| crystal | symmetry | case | functional | remark | result |
|---|---|---|---|---|---|
| CrCu2Pd | P4/mmm | - | DFT-PBEsol | - | lowest Γ-point phonon frequency excluding acoustic modes (imaginary reported as negative) 148.6 cm⁻¹ |
| CdMgTe7Zn5 | #8 | - | DFT-HSE06 | - | average volume per atom 31 A^3/atom |
| AuTa | #129 | [100] axis strained uniaxially by -1.2% | PET-OMAD-S (machine-learned potential) | without LO-TO splitting | ω_max(Γ) 176 cm⁻¹ |
| AgCu2PS4 | Pmn21 | +2.4% uniaxial strain along [010] | DFT-PBEsol | - | ΔE vs. the undeformed cell 2.496 meV atom⁻¹; σ_uniaxial (tensile > 0) 1.870 GPa |
| tetradymite-type Bi2SeTe2 | - | [1-100] axis strained uniaxially by -1.5% | PET-OMat-S+D3(BJ) (machine-learned potential) | - | lowest Γ-point phonon frequency excluding acoustic modes (imaginary reported as negative) 38.49 cm⁻¹ |
| O4SeSr | #141 | - | r²SCAN+rVV10 | - | calculated Eg (direct) 4.555 eV |
| AgBr4Cs5 | #139 | - | DSH | - | calculated band gap 2.8 eV |
| Fe2Ga3Mn | #65 | - | DFT-r2SCAN | - | electronic density of states near the Fermi level (within about 0.4 eV) 0.394 states/eV per atom; largest on-site spin moment 3.337 Bohr magnetons |
| MoTaNb2C2 | P3m1 | - | DFT-PBEsol | - | single-crystal elastic constant C33 471.3 GPa; single-crystal elastic constant C44 100.1 GPa; direction-averaged Drude plasma frequency 3.965 eV; intraband plasma energy for polarisation parallel to the basal plane 3.893 eV; ωp ∥ c 4.106 eV; ρ × λ (directional average) 15.66 10⁻¹⁶ Ω m² |
| Ni2W | #71 | under biaxial strain of -2% in the (001) plane | SevenNet-0 (machine-learned potential) | - | average volume per atom 12 A^3/atom |
| Hf3NO | #160 | - | DFT-HSE06 | - | calculated band gap 0.0 eV |
| Nb5Ti | #187 | - | PET-OMat-S (machine-learned potential) | doubtful: the cell and its end members may not have kept one structure | mixing energy relative to Ti and Nb in the P6/mmm structure 6.317 meV atom⁻¹ |